DFT results

Formula & Space group & Case & expt. & Theory & Vacuum work function [eV] \\
\hline
φ-AgIn$_2$ (101) surface & - & top layer In, then Ag & - & r2SCAN meta-GGA & 4.2 \\
WAl$_{12}$ (211) surface & Im-3, cubic & top layer a half layer of Al, then Al & - & r2SCAN meta-GGA & 4.2 \\
NbCoIrZn (111) surface & F-43m, cubic & top layer a half layer of Co, then Nb & - & r2SCAN meta-GGA & 3.9 \\
Sc4MgRh5 & P4/mmm & (101) surface, ending in ScRh over ScRh and MgRh & - & r2SCAN meta-GGA & 3.3 \\
ordered Ag$_2$Te$_{0.5}$S$_{2.5}$ (110) surface & I4/m, tetragonal & top layer Ag, then S, S, Ag and TeS & - & r2SCAN meta-GGA & 5.2 \\
Ti$_5$Se$_4$ (110) surface & I4/m, tetragonal & top layer Se, then Ti & - & r2SCAN meta-GGA & 3.6 \\
DyIr2B2 & Fddd, #70 & (001)-oriented surface, DyB2-terminated, with 2 Ir beneath & - & r2SCAN meta-GGA & 3.4 \\
GdRu$_2$P$_2$ (001) surface & I4/mmm, tetragonal & top layer a half layer of Gd, then P & - & r2SCAN meta-GGA & 2.6 \\
Y$_3$MgZn$_4$ (10-11) surface & R-3m, rhombohedral & top layer a half layer of Zn, then Mg & - & r2SCAN meta-GGA & 3.7 \\
chalcopyrite BeGeN$_2$ (101) surface & - & top layer a half layer of N, then Be & - & r2SCAN meta-GGA & 6.2 \\
Ti$_7$SiN$_8$ (111) surface & Fm-3m, cubic & top layer 2 N (out of 3 N), then Ti$_3$Si & - & r2SCAN meta-GGA & 4.8 \\
RuO$_3$ (10-10) surface & P6$_3$22, hexagonal & top layer a half layer of O, then RuO$_2$ & - & r2SCAN meta-GGA & 7.0 \\
filled skutterudite YRu$_4$P$_{12}$ (100) surface & - & top layer 4 P, then 4 Ru & - & r2SCAN meta-GGA & 4.9 \\
D03 Mn$_3$Si (110) surface & - & top layer Mn$_3$Si, then Mn$_3$Si & - & r2SCAN meta-GGA & 4.7 \\
ordered W$_{0.25}$Mo$_{0.75}$ (10-11) surface & R-3m, rhombohedral & top layer WMo, then 2 Mo & - & r2SCAN meta-GGA & 4.2 \\
Sc3ZnO & Pm-3m & (110) surface, ending in 2 Sc over ScZnO & - & r2SCAN meta-GGA & 3.0 \\
SmAuSn & P63mc & (0001) surface, ending in half a plane of Sm over Au & - & r2SCAN meta-GGA & 2.1 \\
CaPtSb (001) surface & Pnma, orthorhombic & top layer PtSb, then Ca & - & r2SCAN meta-GGA & 4.4 \\
Sc$_3$Se (001) surface & Cmcm, orthorhombic & top layer ScSe, then Sc & - & r2SCAN meta-GGA & 2.9 \\
ZrTaSb & I4/mmm & (001) surface, ending in Zr over Sb & - & r2SCAN meta-GGA & 3.2 \\
Sr$_2$Ir$_4$AlSi$_3$ (101) surface & P-4m2, tetragonal & top layer 2 Sr, then IrSi & - & r2SCAN meta-GGA & 1.9 \\
51R-SiC (10-11) surface & - & top layer SiC, then SiC, SiC, SiC and Si$_9$C$_9$ & SiC (6H, P63mc): work function 4.7 eV (300 K, n-type) & r2SCAN meta-GGA & 4.9 \\
CoSn & P6/mmm & (0001) surface, ending in 2 Sn over Co3Sn & - & r2SCAN meta-GGA & 4.5 \\
InGeTe$_2$ (10-11) surface & R-3m, rhombohedral & top layer a half layer of Ge, then Te & - & r2SCAN+rVV10 & 4.4 \\
LaP$_2$ (010) surface & Cc, monoclinic & top layer P, then La & - & r2SCAN meta-GGA & 3.5 \\
LaPd$_2$Ga$_3$ (0001) surface & P6/mmm, hexagonal & top layer LaPd$_2$, then 3 Ga & - & r2SCAN meta-GGA & 3.5 \\
β-ZrSi & Cmcm & (010) surface, ending in Si over Zr & - & r2SCAN meta-GGA & 4.5 \\
half-Heusler MgNiSb (110) surface & - & top layer MgNiSb, then MgNiSb & - & r2SCAN meta-GGA & 4.3 \\
NbRhIr$_2$ (100) surface & P4/mmm, tetragonal & top layer a half layer of RhIr, then NbIr & - & r2SCAN meta-GGA & 4.4 \\
FeCo5Al6 & Cmmm & (100) surface, ending in FeCo5Al6 over FeCo5Al6 & - & r2SCAN meta-GGA & 4.8 \\
ScMgAu$_2$Si$_2$ (0001) surface & P-6m2, hexagonal & top layer Au, then Si & - & r2SCAN meta-GGA & 4.7 \\
Ce$_2$CrN$_3$ (001) surface & Immm, orthorhombic & top layer N, then Ce & - & r2SCAN meta-GGA & 2.5 \\